First-principles data

HSE06-D3(BJ)//r²SCAN+rVV10 with a CCSD(T) cluster correction predicts that the etch step (*O)3Si(OH) + H2O(g) + H2O(g) → (*O)2Si(OH)2 + *OH + H2O(g) (H2O breaking the Si-O back bond, with a second H2O as the proton's relay) on α-cristobalite SiO2(101) with 4.9 NH2 per nm² (cell area 1.63 nm²) (remark: not checked against measurements; a better way to the gas may need less; the surface is metastable, as it has a lower form) has a desorption energy of the gas-phase product of 0.34 eV.
rev-vdW-DF2//r²SCAN+rVV10 gives the etch step *TaOF + *F → TaOF2(g) (the Ta is an adatom, and takes F from the terrace) on Ta(110) with a terrace F coverage of 0.8 nm⁻² (1.23 nm² supercell) (remark: not checked against measurements; the open-shell product is less sure) a product desorption energy, starting from its lowest-energy adsorption mode found of 4.31 eV.
rev-vdW-DF2//r²SCAN+rVV10 predicts that the etch step (*NH)(*O)SiF2 + HF(g) + HF(g) → (*NH)SiF3 + *OH + HF(g) (HF breaking the Si-O back bond, with a second HF as the proton's relay; once the site has reacted with 1 HF) on NH2/OH/NH-terminated a-Si2N2O (1.7, 3.4 and 3.4 groups/nm², respectively) (reactive Si, pre-reaction bond lengths F 1.58, F 1.60, O 1.62, N 1.68 Å, 1.62 Å bond broken, 1.18 nm² supercell) (remark: not checked against measurements; a better way to the gas may need less; its edge-sharing tetrahedra may be unusually reactive; one patch of a glass that a learned potential made; one site of one small amorphous model; the surface is metastable, as it has a lower form) has a desorption energy of the gas-phase product of 0.65 eV.
RPBE//r²SCAN+rVV10 predicts that the etch step *AsH2 + *AsH → *As + AsH3(g) (AsH3 forming from AsH2 and a neighbouring AsH; once the site has reacted with 3 HCl) on bare In0.5Ga0.5As(110) (1.46 nm² cell) (remark: not checked against measurements; includes a rearrangement after desorption; other bonds change too; the alloy is an ordered stand-in; the product's form varies between like surfaces) has a desorption energy of the gas-phase product of -0.95 eV.